With SCAN, we obtain for a neutral vacancy on the tin sublattice (V_{Sn}) (site 1 of 2) in Ag12InSn3 (space group P4/mmm, no. 123) (32-atom host supercell, chemical potentials taken from the elemental phases) (remark: doubtful: it includes the strain energy of another functional's geometry) a defect formation energy of 0.68 eV.
Calculations on a neutral vacancy on the platinum sublattice (V_{Pt}) (site 2 of 3) in WPt5 (space group Cmmm, no. 65) (Pt-rich case, periodic cell with 36 atoms) with MS0 (remark: doubtful: it includes the strain energy of another functional's geometry) yield a defect formation energy of 1.52 eV.